Simulation summary

Formula & Symmetry & System & Method & Result \\
\hline
cobalt metasilicate & Pmma & - & DFT-HSE06 & net magnetization 0.60 μB/atom \\
Lu$_{2}$SrSe$_{4}$ & Fd-3m & - & MACE-MPA-0 (machine-learned potential) & incompressibility 49 GPa \\
ZrWC & P-62m & - & DFT-PBEsol & electronic density of states near the Fermi level (within about 0.2 eV) 0.710 states/eV per atom; Voigt–Reuss–Hill shear modulus 115.6 GPa; Hill-averaged Young's modulus 301.0 GPa; elastic constant C$_{11}$ 368.0 GPa; elastic constant C$_{12}$ 230.2 GPa; elastic constant C$_{13}$ 156.6 GPa \\
barium hexafluorostannate & Fm-3m & +0.8% (001) biaxial strain & DFT-PBEsol & lowest ω$_{opt}$(Γ) (< 0 if imaginary) 29.01 cm-1; mean high-frequency relative permittivity 1.880; n$_{∞}$ (orientational average) 1.371; n$_{e}$ − n$_{o}$ 0.002 \\
RuSbS & P21/c & - & DFT-r2SCAN & lowest ω$_{opt}$(Γ) (< 0 if imaginary) 108.9 cm-1; lattice thermal conductivity (κ$_{xx}$ + κ$_{yy}$ + κ$_{zz}$)/3 at room temperature 21.70 W/mK; orientation-averaged phonon thermal conductivity at room temperature for isotopically pure material 22.43 W/mK \\
AlInLa$_{2}$ & Fm-3m & - & DFT (LDA) & electronic density of states near the Fermi level (within about 0.2 eV) 0.525 states/eV per atom; mean carrier speed at the Fermi energy 3.491 10⁵ m/s \\
Be$_{4}$Si$_{3}$CN$_{8}$ & C2 & -3.6% axial strain along [001] at fixed cross-section & DFT-PBEsol & strain energy 18.58 meV/atom; stress along the uniaxial loading direction (positive for tension) -21.22 GPa \\
ZnNiCo$_{2}$N & P4/mmm & - & DFT-PBEsol & formation energy per atom -0.18 eV atom⁻¹ \\